Compound  Method  Remark  E_segr vs the solute in its ground-state site in bulk Mo (<0 = bound) [eV]
Cl diffusion along the Σ13 (431)[-111] symmetric tilt grain boundary in bcc Mo  PBEsol  the same calculation in r2SCAN missed its lab check  -1.50